Computed values

GeBiSbTe4 (R3m), sheet, 1 layer | rev-vdW-DF2 | ⟨dNN⟩ 3.000 Å | distance between the outermost atomic planes 11.24 Å | a-axis lattice constant 4.271 Å
AuZr4P (P4/mcc), (101)-oriented surface, 6.2 Å thin film | PET-OMAD-S (machine-learned potential) | E_surf 1.6 J m⁻²
MnNiP (P-62m) | DFT-PBEsol | a-axis lattice constant 5.779 Å | c-axis length 3.401 Å
PtSeTe (P3m1), (11-20)-oriented surface, 7.8 Å thin film | DFT-PBE | work function Φ 4.9 eV